Computed values

| Crystal | Space group | Functional | Result |
|---|---|---|---|
| ThPd2Si2 | I4/mmm, #139 | DFT (r2SCAN) | reflectance at 450 nm 44 %; reflectance at 550 nm 51 %; reflectance at 633 nm 49 %; reflectance at 650 nm 49 % |
| GaAl2P3 | Cc | r2SCAN shifted to the HSE06 gap | computed absorption onset relative to the band gap 1.08 eV; direct optical absorption onset E_onset at 10 μm⁻¹ 3.85 eV; linear absorption coefficient (direct transitions, 589 nm) 0.00 per μm; ideal PCE at 0.5 μm absorber thickness (direct transitions only) 1.5 % |
| TlThF5 | P21/c | DFT (r2SCAN) | effective mass of holes at 2° to the c-axis 5.0 m₀; mh* along b 5.6 m₀; valence-band hole effective mass at an angle of 2° to the reciprocal axis a* 12 m₀ |
| ScTi3Ru4 | Pmmm | DFT (r2SCAN) | elastic tensor component C11 407 GPa; elastic tensor component C12 107 GPa; elastic tensor component C13 112 GPa; elastic tensor component C22 340 GPa; elastic tensor component C23 174 GPa; elastic tensor component C33 340 GPa |
| Ag12InAl3 | P4/mmm, #123 | DFT (r2SCAN) | enthalpy of formation 0.0 eV/atom |
| CaPd2Al9 | I41/amd, #141 | DFT (r2SCAN) | reflectance at 450 nm 67 %; reflectance at 550 nm 68 %; reflectance at 633 nm 70 %; reflectance at 650 nm 70 % |
| TmAsSe | Pnma, #62 | DFT (r2SCAN) | imaginary dielectric function ε2 (interband only) at 3 eV 5.7; imaginary dielectric function ε2 (interband only) at 5 eV 11 |
| LaRhAs | P-6m2, #187 | DFT (r2SCAN) | lanthanum electric field gradient (Vzz) -5.35 ×10²¹ V/m²; (Vxx − Vyy)/Vzz at the La site 0.00; magnitude of the La quadrupole coupling constant 26.6 MHz; La NQR frequency ν_NQR (highest line) 5.71 MHz; rhodium electric field gradient (Vzz) 11.4 ×10²¹ V/m²; (Vxx − Vyy)/Vzz at the Rh site 0.00 |